the elementary step RuH2(PF3)2* + * → RuH(PF3)2* + H* on Ru(0001) was studied in r²SCAN+rVV10//rev-vdW-DF2 (remark: this method puts whole depositions too far uphill; a ligand is bound by another atom than usual; a bond is so stretched that an adsorbate may be little more than its pieces), where its energy of reaction with all species adsorbed separately equals -0.05 eV.
Within r²SCAN+rVV10//rev-vdW-DF2, the reaction Mo((CH3)3CN)(N(CH3)2)2* → Mo((CH3)3CN)(N(CH3)2)* + N(CH3)2* on Mo(110) (remark: this method puts whole depositions too far uphill) is found to have an energy of reaction with all species adsorbed separately of -0.46 eV.